First-principles data

| Compound | Space group | Case | Theory | Result |
|---|---|---|---|---|
| CsNaH2O2 | Pm | neutral Na self-interstitial, 48 atoms/cell | DFT-PBE | displacement d_max of the most displaced host atom 1.020 Å |
| GaAlB2N4(11-20) | P3m1 | slab thickness = 7.2 Å | HSE06@PBE | EA 2.63 eV |
| ordered Ge0.5Si0.5O2(010) | P21/c | slab thickness = 8.7 Å | rigid-ion Morse (force field) | specific surface energy 1.89 J/m^2 |
| Al2NP(11-20) | R3m | slab thickness = 7.0 Å | DFT-HSE06 | calculated E_gap 2.19 eV |